Q: What does HSE06 give for InN$_4$ScY$_2$ in R3m?
A: The calculated largest E$_g$ near the Fermi energy is 1.834 eV and the calculated occupied-unoccupied gap is 1.834 eV.